Simulation summary

## rhombohedral Au3Pt9Sb16Y3Zr9 (R3m, no. 160)
r2SCAN meta-GGA results
theoretical density: 9.01 g/cm³
energy above the convex hull of competing phases: 113 meV per atom
cohesive energy of the solid: 4.99 eV per atom

## tetragonal AsLaSb9 (P4/nmm, no. 129)
DFT (PBEsol) results
theoretical density: 7.04 g/cm³
energy above the convex hull of competing phases: 45 meV per atom
electronic density of states at the Fermi level N(E_F): 0.50 per eV per atom

## Li19Cu2Zn3Si8 (P-4)
DFT (PBEsol) results
theoretical density: 2.67 g/cm³
energy above the convex hull of competing phases: 16 meV per atom
electronic density of states at the Fermi level N(E_F): 0.23 per eV per atom

## trigonal KPrSnTe3 (P3m1, no. 156)
r2SCAN+rVV10 results
theoretical density: 5.24 g/cm³
energy above the convex hull of competing phases: 29 meV per atom

## TiRuP4 (P2/m)
HSE06 hybrid DFT results
theoretical density: 4.93 g/cm³
energy above the convex hull of competing phases: 313 meV per atom

## trigonal Au5K3Pd (P-3m1, no. 164)
r2SCAN meta-GGA results
theoretical density: 10.12 g/cm³
energy above the convex hull of competing phases: -3 meV per atom
cohesive energy of the solid: 2.98 eV per atom
electronic density of states at the Fermi level N(E_F): 0.23 per eV per atom

## orthorhombic Al2MnNi (Pmma, no. 51)
r2SCAN meta-GGA results
theoretical density: 5.45 g/cm³
energy above the convex hull of competing phases: 37 meV per atom
cohesive energy of the solid: 4.23 eV per atom
electronic density of states at the Fermi level N(E_F): 0.39 per eV per atom

## LiMo2N3 (P63/mcm)
r2SCAN meta-GGA results
theoretical density: 7.05 g/cm³
energy above the convex hull of competing phases: -111 meV per atom
cohesive energy of the solid: 5.30 eV per atom
electronic density of states at the Fermi level N(E_F): 0.13 per eV per atom

## trigonal Ga2HgS2Si6 (P-3m1, no. 164)
r2SCAN+rVV10 results
theoretical density: 3.92 g/cm³
cohesive energy of the solid: 4.04 eV per atom

## cubic CrScSnV (F-43m, no. 216)
r2SCAN meta-GGA results
theoretical density: 6.10 g/cm³
energy above the convex hull of competing phases: 33 meV per atom
cohesive energy of the solid: 4.19 eV per atom

## tetragonal Nb4O10Ta9 (P4/mmm, no. 123)
r2SCAN meta-GGA results
theoretical density: 11.92 g/cm³
energy above the convex hull of competing phases: 48 meV per atom
cohesive energy of the solid: 7.33 eV per atom
electronic density of states at the Fermi level N(E_F): 0.40 per eV per atom

## LiRhO2 (Fd-3m)
r2SCAN meta-GGA results
theoretical density: 6.18 g/cm³
energy above the convex hull of competing phases: 8 meV per atom
cohesive energy of the solid: 4.59 eV per atom